Calculated properties

Task: estimate the vdW-DF-C09 result for a neutral Ti interstitial in Hf2TiGeO8 in P2, #3 (pure-element reservoirs, 36-atom supercell) (remark: doubtful: it includes the strain energy of another functional's geometry).
Answer: formation enthalpy 0.43 eV